DFT results

| Crystal | Space group | Case | Method | Remark | Result |
|---|---|---|---|---|---|
| aminated monoclinic HfO2(001), with 3.8 bridging NH2 and 3.8 bridging OH per nm² | - | O atom (bonded to Ru, and to Hf of the surface) of intact adsorbed RuO4, coverage 0.95 per nm² | r2SCAN ΔSCF on r2SCAN+rVV10 geometries | its lab check passed, but had no case like this; the surface is metastable, as it has a lower form | initial-state part of BE(O 1s) − BE(substrate O 1s) 3.05 eV |
| La2O3(0001) (hexagonal phase, clean surface) | - | surface O atom (bonded to 4 La; 0.8 Å below the adsorbate-free surface's top heavy atom) beside intact adsorbed HfCl4, adsorbate coverage of 0.83 per nm² | r2SCAN ΔSCF on r2SCAN+rVV10 geometries | its lab check passed, but had no case like this; the substrate's O line converged slowly | initial-state part of BE(O 1s) − BE(substrate O 1s) -0.23 eV |
| SiO2(101) (α-cristobalite, single SiOH: 4.9 nm⁻²) | - | O atom (in C9H24N3O3Zr; bonded to H and O) of the adsorbed product of the step O-Zr(NEtMe)3* + O3 → O-Zr(NEtMe)2(NMeCHMe-OOOH)* (earlier: Zr(NEtMe)4 binds at O-H and loses NEtMe as HNEtMe), adsorbate coverage of 0.61 per nm² | r2SCAN ΔSCF on r2SCAN+rVV10 geometries | not checked against measurements; the product may have lower forms | O 1s initial-state shift vs O bound to O in gaseous O3 -0.75 eV |
| bixbyite In2O3 | Ia-3 | Zn_In–Mg_In complex, charge 0, on the In site with 6 O at 2.13 to 2.23 Å, atom: O with 1 O at 1.52 Å, 1 Mg at 2.05 Å and 2 In at 2.37 to 2.39 Å, 2.1 Å from the defect | r2SCAN ΔSCF | such values missed their lab check | O 1s initial-state CLS vs. defect-free bulk 1.83 eV |
| ZrO2(-111) (monoclinic, hydroxylated, bridging OH at 4.5 nm⁻²) | - | O atom (bonded to C, and to Zr of the surface) of intact adsorbed dicobalt hexacarbonyl tert-butylacetylene, adsorbate coverage of 0.75 per nm² | r2SCAN ΔSCF on r2SCAN+rVV10 geometries | not checked against measurements; at best metastable, as a reacted form is lower | initial-state part of the O 1s shift (relative to O bonded to C in gaseous CCTBA) 0.35 eV |
| hydroxylated α-Al2O3(0001) surface with 15.3 bridging OH groups per nm² | - | O atom (in C4H10AlO4; bonded to H and O; accepting an H bond from O, donating an H bond to O) of the adsorbed product of the step O-AlMe(OiPr)* + O3 → O-AlMe(OCMe2-OOOH)* (earlier: AlMe2(OiPr) monomer binds at O-H and loses Me as CH4), adsorbate coverage of 0.73 per nm² | r2SCAN ΔSCF on r2SCAN+rVV10 geometries | its lab check passed, but had no case like this; the product may have lower forms | initial-state part of BE(O 1s) − BE(substrate O 1s) 2.86 eV |